Compound & Space group & Case & Theory & Result \\
\hline
rhombohedral Ag$_3$Cu$_2$NiIn$_2$ & R3m, No. 160 & under 20 GPa & DFT (r2SCAN) & DOS near E$_F$ (about ±0.2 eV) 0.262 states/eV per atom \\
tetragonal Sc$_4$FeCo & P4/mmm, No. 123 & - & WC & calculated VBM–CBM gap 0.00 eV \\
trigonal Ta$_2$TiGe$_3$C$_6$ & P3m1, No. 156 & - & DFT (PBEsol) & ΔE$_f$ 0.27 eV per atom \\
SbPbF7 & P-1 & at 2 GPa & r²SCAN+rVV10 & d$_{max}$ from Sb to its first coordination shell 1.900 angstrom; volume strain ε$_V$ -4.254 % \\